Simulation summary

At the r2SCAN level, Mg2ScNbO6 (R3, rhombohedral) shows a rms displacement at 298 K (O, c) of 0.076 Å and a rms displacement at 298 K (O, perpendicular to c) of 0.071 Å.

According to r2SCAN+rVV10, Cd4BeSe5 (I-4) has a percent change of axes for 1 percent of volume (a) of 0.35 and a percent change of axes for 1 percent of volume (c) of 0.29.

According to r2SCAN, AlGeO3 (P-31m) (at 600 K) has a lattice thermal conductivity (a) of 20 W/(m K), a lattice thermal conductivity (b) of 20 W/(m K) and a lattice thermal conductivity (c) of 13 W/(m K).

At the r2SCAN level, Zr2TiO6 (P42/mnm) shows a vibrational free energy (50 K) of 66 meV/atom, a vibrational free energy (100 K) of 65 meV/atom, a vibrational free energy (200 K) of 57 meV/atom, a vibrational free energy (298 K) of 41 meV/atom, a vibrational free energy (600 K) of -43 meV/atom and a vibrational free energy (1000 K) of -211 meV/atom.

According to r2SCAN, TaRu3 (P-6m2, hexagonal) (for T = 600 K) has a cubic forces at classical thermal displacements percent of harmonic of 21, a four phonon percent of heat carrying phonons scattering of 13 and a tunnelling percent of conductivity of 2.

At the r2SCAN+rVV10 level, BaLaCuTe3 (Pnma) (at 300 K) shows a median speed (heat carriers along the best direction) of 1.2 km/s and a median lifetime (heat carriers along the best direction) of 11 ps.

According to r2SCAN, Ti2RuPdSb2 (I-42d, tetragonal) has an electronic permittivity of 19.2, an ionic permittivity of 9.85, a refractive index of 4.38, a birefringence of 0.015, a reflectance below the gap of 0.395 and an electronic polarisability of 23.7 Å³ per formula unit.

At the HSE06 + SOC level, electrons in Ti3O5(OH)2 (C2/m) shows a Seebeck coefficient at 600 K (doping 1e+18 per cm³) of -732 μV/K, a Seebeck coefficient at 600 K (doping 1e+19 per cm³) of -534 μV/K, a Seebeck coefficient at 600 K (doping 1e+20 per cm³) of -335 μV/K and a Seebeck coefficient at 600 K (doping 1e+21 per cm³) of -137 μV/K.

According to HSE06 + SOC, Re2SbO6 (C2/c, monoclinic) has a undoped conductivity over relaxation time (best conducting, 300 K) of 180 ×10¹⁸ per Ω m s, a undoped conductivity over relaxation time (best conducting, 600 K) of 180 ×10¹⁸ per Ω m s, a undoped conductivity over relaxation time (best conducting, 900 K) of 170 ×10¹⁸ per Ω m s, a undoped conductivity over relaxation time (second, 300 K) of 160 ×10¹⁸ per Ω m s, a undoped conductivity over relaxation time (second, 600 K) of 160 ×10¹⁸ per Ω m s and a undoped conductivity over relaxation time (second, 900 K) of 160 ×10¹⁸ per Ω m s.

According to r2SCAN, LaIr2O6 (P-31m, trigonal) has a mean on site force constant (La) of 108 N/m, a mean on site force constant (Ir) of 618 N/m and a mean on site force constant (O) of 198 N/m.

According to r2SCAN+rVV10 and r2SCAN, MgHg3Te4 (I-42m) (remark: signs depend on the cell's orientation) has a piezoelectric stress coefficient (e14) of 0.09 C/m² and a piezoelectric stress coefficient (e36) of 0.09 C/m².

According to HSE06, MgPtAu2O4 (P2/m, monoclinic) has an electronic permittivity of 8.05, a refractive index of 2.84, a birefringence of 0.415, a reflectance below the gap of 0.229 and an electronic polarisability of 17.1 Å³ per formula unit.

According to r2SCAN, B19 MoRh (Pmma, orthorhombic) (for T = 600 K) has a median free path (heat carriers) of 12 nm, a median speed (heat carriers) of 2.2 km/s and a median lifetime (heat carriers) of 5.5 ps.

According to r2SCAN+rVV10 and r2SCAN, C6H8BKN4 (Cmc21, orthorhombic) has a strongest Raman line of 134 cm-1, a strongest Raman line percent of area of 9, a strongest Raman line efficiency of 66 ×10⁻⁹ per cm per sr, a total Raman efficiency of 770 ×10⁻⁹ per cm per sr and a mean electronic permittivity of 2.57.

According to r2SCAN + SOC, holes in HgCdSeS (R3m) (remark: The undoped crystal's own electrons and holes change the coefficient by 10 μV/K or more up to 10¹⁸ per cm³ at 300 K, up to 10¹⁹ at 600 K and up to 10²⁰ at 900 K, and the second set's often at heavier doping and lower temperature too. Those values, of which some even have their sign reversed, hang on the gap, and on giving electrons and holes the same relaxation time. r2SCAN usually makes a gap too narrow. HSE06 gives these bands a gap of 0.58 eV) has a highest power factor over relaxation time (with a coefficient of at least 100 microvolt per K, 300 K) of 6.6 ×10¹⁰ W/(m K² s).

According to r2SCAN+U, Cr2(PO4)I (P21/c, monoclinic) has a rms displacement at 298 K (O, a) of 0.098 Å, a rms displacement at 298 K (O, b) of 0.095 Å, a rms displacement at 298 K (O, c) of 0.077 Å, a rms displacement at 298 K (I, a) of 0.108 Å, a rms displacement at 298 K (I, b) of 0.129 Å and a rms displacement at 298 K (I, c) of 0.106 Å.

According to r2SCAN+U, BaSrCoWO6 (R3m, rhombohedral) (remark: has imaginary modes) has a most imaginary phonon frequency of -59 cm-1 and a highest phonon frequency of 838 cm-1.

At the r2SCAN+rVV10 level, β-HfNBr (remark: without LO-TO splitting) shows a top optical phonon of 615 cm⁻¹.

According to r2SCAN, Na2GeO3 (Cmc21) has an electron Frohlich coupling of 2.14, an electron polaron binding of 132 meV, an electron polaron mass of 0.66 m_e and a mean longitudinal polar phonon of 60 meV.

At the r2SCAN level, BaAlGeH (P3m1) shows a mean on site force constant (Ba) of 78 N/m, a mean on site force constant (Al) of 139 N/m, a mean on site force constant (Ge) of 111 N/m and a mean on site force constant (H) of 65 N/m.

At the r2SCAN+rVV10 and r2SCAN level, Be2(BO3)(OH)·H2O (P1) shows an electron Frohlich coupling of 1.85, an electron polaron binding of 215 meV, an electron polaron mass of 0.77 m_e, a hole Frohlich coupling of 5.36 and a mean longitudinal polar phonon of 113 meV.

According to r2SCAN + SOC, holes in Rb2BaMo2O8 (R-3m) (remark: The holes are so heavy that they may hop rather than move in bands, which the calculation assumes) has a Seebeck coefficient at 300 K (doping 1e+18 per cm³) of 741 μV/K, a Seebeck coefficient at 300 K (doping 1e+19 per cm³) of 543 μV/K, a Seebeck coefficient at 300 K (doping 1e+20 per cm³) of 347 μV/K and a Seebeck coefficient at 300 K (doping 1e+21 per cm³) of 170 μV/K.

At the r2SCAN + SOC level, YMgAl (P-62m) (remark: The undoped crystal's own electrons and holes change the coefficient by 10 μV/K or more up to 10²¹ per cm³ at 300 K, up to 10²¹ at 600 K and up to 10²¹ at 900 K, and the second set's often at heavier doping and lower temperature too. Those values, of which some even have their sign reversed, hang on the overlap, and on giving electrons and holes the same relaxation time. r2SCAN can close a real gap. HSE06 gives these bands no gap) shows a undoped conductivity over relaxation time (a, 300 K) of 42 ×10¹⁸ per Ω m s, a undoped conductivity over relaxation time (a, 600 K) of 46 ×10¹⁸ per Ω m s, a undoped conductivity over relaxation time (a, 900 K) of 54 ×10¹⁸ per Ω m s, a undoped conductivity over relaxation time (c, 300 K) of 110 ×10¹⁸ per Ω m s, a undoped conductivity over relaxation time (c, 600 K) of 110 ×10¹⁸ per Ω m s and a undoped conductivity over relaxation time (c, 900 K) of 110 ×10¹⁸ per Ω m s.

According to r2SCAN, Sr6CdSn(BO3)6 (R-3) has a rms displacement along one axis at 0 K (Sr) of 0.041 Å, a rms displacement along one axis at 0 K (Cd) of 0.038 Å, a rms displacement along one axis at 0 K (Sn) of 0.031 Å, a rms displacement along one axis at 0 K (B) of 0.053 Å and a rms displacement along one axis at 0 K (O) of 0.059 Å.